First-principles data

At the r2SCAN level, an O atom (bonded to 2 Ga at 1.79 to 1.80 Å) in low-density a-InGaZnO<sub>4</sub> model with ρ = 5.53 g·cm⁻³ (defect-free, quenched sample 3) (remark: such values missed their lab check; a learned potential made the glass) shows a ¹⁷O quadrupolar coupling constant C_Q of -6.27 MHz and a η<sub>Q</sub> of 0.42.